[r2SCAN+rVV10//rev-vdW-DF2] Ir(100): SiHOC(CF₃)(CHC(CF₃)(O))* -> SiOC(CF₃)(CHC(CF₃)(O))* + H* (remark: not checked against measurements): ΔEr (each adsorbed species calculated separately) = -0.32 eV
[r2SCAN+rVV10//rev-vdW-DF2] reaction ZrCpCl3* + H* → ZrCpCl2* + HCl* on Al-terminated D023-ZrAl3(110) (remark: this method puts whole depositions too far uphill): ΔEr (each adsorbed species calculated separately) = 1.46 eV
[ωB97M-V/SMD//B3LYP-D4 with 12 explicit outer waters] the aqueous equilibrium [Cd(C2HO4)(H2O)5]⁺ ⇌ [Cd(C2O4)(H2O)4] + H2O + H⁺, ligand, in any protonation state: oxalate (remark: this method missed its lab check; the method's mean absolute error on like measurements is 1.6 log units): dissociation constant (pKa, 25 °C) = 0.4, standard molar Gibbs energy of reaction at 25 °C = 2.3 kJ mol⁻¹
[r2SCAN+rVV10] CoCp2 adsorbed on W(110), with half a layer of O in threefold hollows (2×1), molecular adsorption, coverage 0.88 nm⁻² (remark: not checked against measurements): energy of adsorption, negative when adsorption is favorable = -1.33 eV